Computed values

Calculations on trigonal Zn$_2$Sn$_4$S$_3$Se$_3$ (P3m1, trigonal) with GAM yield a hole conductivity effective mass (directional harmonic mean) of 0.392 mₑ.
Calculations on tetragonal GaBN$_2$ (P$\bar{4}$m2, tetragonal) with PBEsol yield a max. Γ phonon freq. (computed cell) of 934.8 1/cm.
With PBEsol, we obtain for tetragonal Tl$_3$Fe (P4$_2$/mnm, tetragonal) a lowest optical phonon frequency at Γ (imaginary shown as negative) of 21.56 1/cm.
With HSE06, we obtain for CuInSSe (Cc) a mean atomic volume of 23.1 Å³ per atom.
Calculations on CaInCl3 (Cmcm) with r2SCAN yield a mean atomic volume of 28.6 Å³ per atom.
Calculations on 4H-SiC (biaxially strained by -0.5% in the (10$\bar{1}$0) plane) with HSE06 yield a computed bandgap energy of 3.15 eV. When unstrained SiC (4H, P63mc) is measured, the band gap is 3.26 eV (300 K).
Calculations on monoclinic SiO$_2$ (C2, monoclinic) (-1.5% [100] uniaxial strain) with r2SCAN yield a lowest optical phonon frequency at Γ (imaginary shown as negative) of 44.83 1/cm, an orientationally averaged electronic relative permittivity ε$_r$,∞ of 1.979 and a static refractive index n(0) averaged over directions of 1.407. As measured, unstrained SiO2 (amorphous) has an electronic permittivity of 2.15 (high-frequency dielectric constant). As measured, unstrained SiO2 (phase not stated) has a refractive index of 1.55 (average index).
With r2SCAN, we obtain for MgTaNi2 (Fm-3m) a density ρ of 9.733 g/cc, a ⟨d$_{NN}$⟩ of 2.615 angstrom, a unit-cell edge length a of 6.038 angstrom and a mean Ni-site bond distance (CN = 8) of 2.615 angstrom.